Simulation summary

one-shot HSE06 on r2SCAN+rVV10 orbitals and geometries predicts that a Pca2_1 Hf$_{0.5}$Zr$_{0.5}$O$_2$ (100) slab in vacuum (6 cation layers) (2 H$_2$O adsorbed for every 26 Å² of each face, alternately stacked Hf and Zr planes, polar direction parallel to c) (remark: not checked against measurements; sensitive to the arrangement of H; the k-mesh can miss a band edge) has a bulk-referenced electron affinity (negative polarization face) of 1.48 eV.